Simulation summary

Formula	Symmetry	Case	Functional	Result
B2AlP2As	P3m1, no. 156	+1.2% uniaxial strain along [0001]	DFT (PBE)	theoretical bandgap 0.46 eV
Zr4S5TeSe2	Cm	-	PET-MAD-S 1.6 (machine-learned potential)	bulk modulus B0 41 GPa